DFT results

1. Ir1 Ta1 Zn2 in Pmmn, No. 59: DFT-r2SCAN imaginary part of the interband dielectric function at 0.5 eV 24, imaginary part of the interband dielectric function at 0.75 eV 24, imaginary part of the interband dielectric function at 1 eV 22, imaginary part of the interband dielectric function at 1.25 eV 20, imaginary part of the interband dielectric function at 1.5 eV 23, imaginary part of the interband dielectric function at 2 eV 22
2. Mo1 Ni3 Pd3 in P6₃/m, No. 176: DFT-r2SCAN imaginary part of the interband dielectric function at 0.5 eV 116, imaginary part of the interband dielectric function at 0.75 eV 106, imaginary part of the interband dielectric function at 1 eV 78, imaginary part of the interband dielectric function at 1.25 eV 59, imaginary part of the interband dielectric function at 1.5 eV 49, imaginary part of the interband dielectric function at 2 eV 36
3. Pd9 Te1 Zr2 in P4/mmm, No. 123: DFT-r2SCAN imaginary part of the interband dielectric function at 0.5 eV 30, imaginary part of the interband dielectric function at 0.75 eV 23, imaginary part of the interband dielectric function at 1 eV 22, imaginary part of the interband dielectric function at 1.25 eV 23, imaginary part of the interband dielectric function at 1.5 eV 21, imaginary part of the interband dielectric function at 2 eV 31
4. Cu2 Ti2 Zn1 in I4/mmm, No. 139: DFT-r2SCAN imaginary part of the interband dielectric function at 0.5 eV 19, imaginary part of the interband dielectric function at 0.75 eV 20, imaginary part of the interband dielectric function at 1 eV 41, imaginary part of the interband dielectric function at 1.25 eV 45, imaginary part of the interband dielectric function at 1.5 eV 33, imaginary part of the interband dielectric function at 2 eV 26
5. In1 Pt2 Sc1 in Cmcm, No. 63: DFT-r2SCAN imaginary part of the interband dielectric function at 3 eV 12, imaginary part of the interband dielectric function at 5 eV 11
6. In1 Pd2 Sr2 in Immm, No. 71: DFT-r2SCAN imaginary part of the interband dielectric function at 0.5 eV 63, imaginary part of the interband dielectric function at 0.75 eV 40, imaginary part of the interband dielectric function at 1 eV 25, imaginary part of the interband dielectric function at 1.25 eV 19, imaginary part of the interband dielectric function at 1.5 eV 14, imaginary part of the interband dielectric function at 2 eV 8.8
7. Ni12 Ti3 Zr1 in P4/mmm, No. 123: DFT-r2SCAN imaginary part of the interband dielectric function at 0.5 eV 3.9, imaginary part of the interband dielectric function at 0.75 eV 8.7, imaginary part of the interband dielectric function at 1 eV 21, imaginary part of the interband dielectric function at 1.25 eV 43, imaginary part of the interband dielectric function at 1.5 eV 49, imaginary part of the interband dielectric function at 2 eV 53
8. Ag6 In5 La3 in Immm, No. 71: DFT-r2SCAN imaginary part of the interband dielectric function at 3 eV 8.7, imaginary part of the interband dielectric function at 5 eV 7.0
9. Hf3 N4 Sc2 in P-3m1, No. 164: DFT-r2SCAN imaginary part of the interband dielectric function at 0.5 eV 30, imaginary part of the interband dielectric function at 0.75 eV 59, imaginary part of the interband dielectric function at 1 eV 35, imaginary part of the interband dielectric function at 1.25 eV 19, imaginary part of the interband dielectric function at 1.5 eV 13, imaginary part of the interband dielectric function at 2 eV 7.8
10. Al11 Ba3 in Immm, No. 71: DFT-r2SCAN imaginary part of the interband dielectric function at 0.5 eV 81, imaginary part of the interband dielectric function at 0.75 eV 51, imaginary part of the interband dielectric function at 1 eV 35, imaginary part of the interband dielectric function at 1.25 eV 34, imaginary part of the interband dielectric function at 1.5 eV 29, imaginary part of the interband dielectric function at 2 eV 28
11. Ag1 Ca1 Sn2 in Cmcm, No. 63: DFT-r2SCAN imaginary part of the interband dielectric function at 3 eV 17, imaginary part of the interband dielectric function at 5 eV 4.9
12. CaPtCuGa2 in I-4m2: DFT-r2SCAN imaginary part of the interband dielectric function at 0.5 eV 86, imaginary part of the interband dielectric function at 0.75 eV 50, imaginary part of the interband dielectric function at 1 eV 30, imaginary part of the interband dielectric function at 1.25 eV 20, imaginary part of the interband dielectric function at 1.5 eV 14, imaginary part of the interband dielectric function at 2 eV 7.9
13. Ag4 Ca3 Mg1 in P4/mmm, No. 123: DFT-r2SCAN imaginary part of the interband dielectric function at 0.5 eV 85, imaginary part of the interband dielectric function at 0.75 eV 37, imaginary part of the interband dielectric function at 1 eV 19, imaginary part of the interband dielectric function at 1.25 eV 16, imaginary part of the interband dielectric function at 1.5 eV 12, imaginary part of the interband dielectric function at 2 eV 5.9
14. Ag2 In3 La3 Rh1 in P-62m, No. 189: DFT-r2SCAN imaginary part of the interband dielectric function at 0.5 eV 62, imaginary part of the interband dielectric function at 0.75 eV 46, imaginary part of the interband dielectric function at 1 eV 28, imaginary part of the interband dielectric function at 1.25 eV 19, imaginary part of the interband dielectric function at 1.5 eV 21, imaginary part of the interband dielectric function at 2 eV 19
15. Sc3TaN4 in Cmmm: DFT-r2SCAN imaginary part of the interband dielectric function at 3 eV 2.7, imaginary part of the interband dielectric function at 5 eV 5.2
16. Ir9 Sc2 Zr1 in P4/mmm, No. 123: DFT-r2SCAN imaginary part of the interband dielectric function at 3 eV 18, imaginary part of the interband dielectric function at 5 eV 12